DFT results

at 1064 nm, r2SCAN carried to HSE06's gap by Miller's rule run on PbP₂F₁₂ in P-4m2 finished: d_max at 1064 nm for E(2ω) ∥ E(ω) = 0.90 pm/V, Kurtz–Perry effective NLO coefficient dKP at a fundamental wavelength of 1064 nm = 0.66 pm/V, NLO FOM d²/n³ (phase-matched, 1064 nm) = 0.13 pm²/V², effective nonlinear optical coefficient at 1064 nm maximized over phase-matching directions = 0.60 pm/V